DFT results

EtCOOH adsorbed on Ir(111), with a quarter layer of O in fcc hollows (2×2), coverage 0.98 per nm², intact by rev-vdW-DF2 (remark: not checked against measurements; at best metastable, as a reacted form is lower in r2SCAN+rVV10) -> Ead (negative values indicate attraction to the surface) -1.09 eV
CO adsorbed on θ-TaN(0001), with a full layer of NH in the places of the next N, coverage 1.12 per nm², intact by RPBE (remark: not checked against measurements; an idealized termination; a bond of the surface opens) -> Ead (negative values indicate attraction to the surface) -0.19 eV
adsorbed CH2CHCCH on the Si-terminated (011) facet of PtSi (axes chosen so that b < a < c) by RPBE//rev-vdW-DF2 (remark: the same calculation in rev-vdW-DF2 missed its lab check) -> adsorption energy, with more negative values meaning stronger binding -2.11 eV, formation energy w.r.t. CH4(g) + H2(g) 5.01 eV
atomic Br adsorbed on Mo/N-terminated β-Mo2N(001) by rev-vdW-DF2 (remark: this method missed its lab check) -> adsorption energy, with more negative values meaning stronger binding -3.98 eV, formation energy w.r.t. HBr(g) + H2(g) -2.29 eV
GaEt3 adsorbed on bare monoclinic HfO2(-111), coverage 0.76 × 10¹⁴ cm⁻², molecular state by HSE06-D3//r2SCAN+rVV10 (remark: not checked against measurements) -> Ead (negative values indicate attraction to the surface) -2.03 eV
ZrCp(NMe2)3 adsorbed on bare TiN(100), coverage 0.86 × 10¹⁴ cm⁻², molecular state by rev-vdW-DF2 (remark: the same calculation in r2SCAN+rVV10 missed its lab check) -> Ead (negative values indicate attraction to the surface) -1.94 eV
BH3 adsorbed on bare Ru(0001), coverage 0.99 per nm², intact by RPBE (remark: the same calculation in r2SCAN+rVV10 missed its lab check; counts from the monomer, though the vapour can be largely dimers) -> Ead (negative values indicate attraction to the surface) -2.45 eV
benzene adsorbed on amorphous Si2N2O with 1.7 NH2, 3.4 OH and 3.4 NH per nm², coverage 0.85 × 10¹⁴ cm⁻², molecular state by HSE06-D3//r2SCAN+rVV10 (remark: not checked against measurements; one small patch, and a learned potential made the glass; the surface is metastable, as it has a lower form) -> Ead (negative values indicate attraction to the surface) -0.58 eV
Ta(NtBu)(NEt2)3 adsorbed on fluorinated monoclinic ZrO2(-111), with 18.0 F per nm², coverage 0.56 × 10¹⁴ cm⁻², molecular state by RPBE-D3//r2SCAN+rVV10 (remark: not checked against measurements; the surface is metastable, as it has a lower form; a bond of the surface opens) -> Ead (negative values indicate attraction to the surface) -1.88 eV
octafluorocyclobutane adsorbed on a free monolayer of WSe2, coverage 0.66 × 10¹⁴ cm⁻², molecular state by HSE06-D3//r2SCAN+rVV10 (remark: not checked against measurements) -> Ead (negative values indicate attraction to the surface) -0.36 eV
cyclo[C(CHCH3)CHCHCHCH](ads) on Mo(110) by optB88-vdW//rev-vdW-DF2 (remark: the same calculation in rev-vdW-DF2 missed its lab check) -> adsorption energy, with more negative values meaning stronger binding -3.50 eV, formation energy w.r.t. CH4(g) + H2(g) 4.72 eV
OH on AlN(0001), top Al atoms three-quarters NH2-terminated and one-quarter NH3-terminated, coverage 1.00 × 10¹⁴ cm⁻², molecular state by HSE06-D3//r2SCAN+rVV10 (remark: not checked against measurements; the slab has an unscreened polarization field) -> Ead (negative values indicate attraction to the surface) -0.56 eV
WF6 adsorbed on hydroxylated α-Al2O3(0001), with 15.3 bridging OH per nm², coverage 0.73 per nm², intact by rev-vdW-DF2//r2SCAN+rVV10 (remark: not checked against measurements; a bond of the surface opens) -> Ead (negative values indicate attraction to the surface) -0.64 eV
(2,4-dimethylpentadienyl)(ethylcyclopentadienyl)ruthenium adsorbed on amorphous SiO2 with 4.1 F per nm², coverage 0.69 × 10¹⁴ cm⁻², molecular state by RPBE-D3//r2SCAN+rVV10 (remark: not checked against measurements; one small patch, and a learned potential made the glass; the surface is metastable, as it has a lower form) -> Ead (negative values indicate attraction to the surface) -0.70 eV
CpH adsorbed on bare Cu(111), coverage 1.14 × 10¹⁴ cm⁻², molecular state by r2SCAN+rVV10 in VASP (remark: this method missed its lab check) -> Ead (negative values indicate attraction to the surface) -0.94 eV
Ta(NtBu)(NEt2)3 adsorbed on hydroxylated anatase TiO2(001), with 4.7 terminal OH per nm², coverage 0.39 × 10¹⁴ cm⁻², molecular state by HSE06-D3//r2SCAN+rVV10 (remark: not checked against measurements; the real surface's reconstruction is left out; at best metastable, as a reacted form is lower in r2SCAN+rVV10) -> Ead (negative values indicate attraction to the surface) -1.52 eV
NH3 on H-terminated Ge(111), all top-layer Ge dangling bonds capped by H, coverage 0.80 × 10¹⁴ cm⁻², molecular state by HSE06-D3//r2SCAN+rVV10 (remark: not checked against measurements) -> Ead (negative values indicate attraction to the surface) -0.15 eV
Al(Me-amd)(C2H5)2* on mixed Al/Sc-terminated Al3Sc(111), Me-amd: N,N'-dimethylacetamidinate by r2SCAN+rVV10//rev-vdW-DF2 (remark: the same calculation in rev-vdW-DF2 missed its lab check) -> adsorption energy, with more negative values meaning stronger binding -1.48 eV, ΔEf [Al(s), CH4(g), NH3(g), H2(g) reference] 5.53 eV
SiH2I2/t-WSi2(112) (Si-terminated) by optB88-vdW//rev-vdW-DF2 (remark: the same calculation in rev-vdW-DF2 missed its lab check) -> adsorption energy, with more negative values meaning stronger binding -0.70 eV, ΔE_form with HI, SiH4 and H2 gases as the energy reference -2.07 eV
SiCl3N(CH3)2 adsorbed on Si-terminated NiSi2(111) by r2SCAN+rVV10//rev-vdW-DF2 (remark: the same calculation in rev-vdW-DF2 missed its lab check) -> adsorption energy, with more negative values meaning stronger binding -0.63 eV, formation energy with respect to gaseous CH4, NH3, SiH4, HCl and H2 -1.64 eV
AsH3 adsorbed on bare CoSi2(111), ending in a Si-Co-Si trilayer, coverage 0.91 per nm², intact by rev-vdW-DF2 (remark: not checked against measurements) -> Ead (negative values indicate attraction to the surface) -1.00 eV
Ti(NMe2)4 adsorbed on bare β-Ga2O3(010), coverage 0.73 × 10¹⁴ cm⁻², molecular state by r2SCAN+rVV10 (remark: not checked against measurements; partly dissociated, with a bond stretched by over 18%; the surface is metastable, as it has a lower form; a bond of the surface opens) -> Ead (negative values indicate attraction to the surface) -4.92 eV
1,2,4-triazole adsorbed on W(110), with half a layer of O in threefold hollows (2×1), coverage 0.88 × 10¹⁴ cm⁻², molecular state by vdW-DF2 (remark: not checked against measurements; at best metastable, as a reacted form is lower in r2SCAN+rVV10) -> Ead (negative values indicate attraction to the surface) -0.98 eV
atomic O adsorbed on hydroxylated tetragonal SrTiO3(001), SrO-ended, with 3.3 OH that bridge two Sr and 3.3 lattice OH per nm², at an adsorbate coverage of 0.83 per square nanometre by RPBE-D3//r2SCAN+rVV10 (remark: not checked against measurements; the real surface's reconstruction is left out; the surface is metastable, as it has a lower form; a bond of the surface opens) -> Ead (negative values indicate attraction to the surface) -2.58 eV, adsorption energy using one-half the total energy of free O2 as the zero 0.31 eV